α-strontium metasilicate, +3.6% biaxial strain in the (001) plane, other dimensions held by DFT (PBEsol) (remark: without LO-TO splitting) → top optical phonon 1089 cm⁻¹